DFT results

We ran rMS-RPBEl on SnHg3Se4 (I-42m) (remark: doubtful: the gap is so narrow that the bands may be inverted) and found that its orientationally averaged effective hole mass (harmonic average) is 0.748 m₀.